Computed values

- NbTa₃Ti (space group C2/m, No. 12), (100) slab, top layer TaNb, then TiTa: r²SCAN E_surf 2.6 J/m²
- Sn₃Se₄ (space group R3̄m, No. 166), (0001) slab, top layer Se, then Sn: r2SCAN+rVV10 E_surf 0.2 J/m²